| formula | space group | functional | remark | result |
|---|---|---|---|---|
| AuGe5Te4 | No. 8 | r²SCAN+rVV10 | - | Au 5d electron count per atom (filled states) 9.6; mean energy of the filled gold 5d states measured from the Fermi level -4.66 eV; Ge 4s electron count per atom (filled states) 1.8; mean energy of the filled germanium 4s states measured from the Fermi level -7.73 eV; Ge 4p electron count per atom (filled states) 2.3; mean energy of the filled germanium 4p states measured from the Fermi level -3.82 eV |
| Tl4SBrF | No. 11 | r²SCAN+rVV10 | - | formation energy per atom -0.9 eV atom⁻¹ |
| FeRu6Al5 | No. 71 | r²SCAN | metallic, and in good metals electrons carry most of the heat | bulk/shear modulus ratio 1.79; longitudinal elastic wave velocity (v_l) 6.85 km s⁻¹; transverse elastic wave velocity v_t 3.88 km s⁻¹; average acoustic velocity 4.32 km s⁻¹; Debye temperature 544 K; minimum phonon thermal conductivity 1.5 W/mK |
| Tl2ZrI4Cl2 | No. 12 | r²SCAN+rVV10 | - | V_zz at the I nucleus 12.5 ×10²¹ V/m²; η_Q(I) 0.92; I quadrupolar coupling constant C_Q (absolute value) 209 MHz; max. NQR freq. (I) 55.9 MHz; V_zz at the Cl nucleus 3.01 ×10²¹ V/m²; η_Q(Cl) 0.37 |
| C10H12CdO8 | C2/c | r²SCAN+rVV10 | - | ⟨V_Bader⟩(Cd) 15.7 Å3; ⟨V_Bader⟩(H) 4.6 Å3; ⟨V_Bader⟩(C) 8.3 Å3; ⟨V_Bader⟩(O) 15.7 Å3 |
| AgCrTeF2 | No. 123 | r²SCAN | - | modulus of the Cr atomic spin moment with SO coupling 2.78 μ_B |
| KBaPuO4 | No. 107 | r²SCAN | - | net magnetization 0.0 μB per atom |
| K2Pb2O3 | I213 | r²SCAN | - | ⟨V_Bader⟩(K) 19.7 Å3; ⟨V_Bader⟩(Pb) 29.9 Å3; ⟨V_Bader⟩(O) 17.2 Å3 |
| LaCoBN | No. 129 | r²SCAN | metallic, and in good metals electrons carry most of the heat | Wiedemann–Franz estimate of κ_e at T = 300 K 23 W/mK; bulk/shear modulus ratio 2.19; longitudinal elastic wave velocity (v_l) 6.18 km s⁻¹; transverse elastic wave velocity v_t 3.29 km s⁻¹; average acoustic velocity 3.67 km s⁻¹; Debye temperature 468 K; minimum phonon thermal conductivity 1.3 W/mK |
| Pt5InBi | P4/mmm | r²SCAN | - | platinum 5d density of states at the Fermi energy per eV per platinum atom 0.30; indium 5s density of states at the Fermi energy per eV per indium atom 0.029; indium 5p density of states at the Fermi energy per eV per indium atom 0.20; bismuth 6s density of states at the Fermi energy per eV per bismuth atom 0.094; bismuth 6p density of states at the Fermi energy per eV per bismuth atom 0.15 |
| CaAgBi | No. 194 | r²SCAN+rVV10 | - | real permittivity ε′ at 633 nm 35; absorptive part ε_2 of the complex permittivity for 633 nm light 24 |
| Fe2RhPt3 | No. 65 | r²SCAN | - | DOS at the Fermi level (SOC included) 0.71 per eV per atom; cohesive energy per atom with spin-orbit coupling (SOC) 5.26 eV atom⁻¹ |